At the scalar-relativistic r2SCAN level, a single gas-phase pair of neutral Nb and I atoms (spin-polarized (unrestricted), lowest state found) (remark: spin-contaminated, so the true ground state's may differ) shows a N↑ − N↓ at 0.6 Å separation of 0.00, a N↑ − N↓ at 1.5 Å separation of 0.00 and a N↑ − N↓ at 1.6 Å separation of 0.00. At the scalar-relativistic PBE0 level, a single gas-phase pair of neutral Sr and Pd atoms (spin-polarized (unrestricted), lowest state found) (remark: unlike r2SCAN's) shows a N↑ − N↓ at 0.45 Å separation of 2.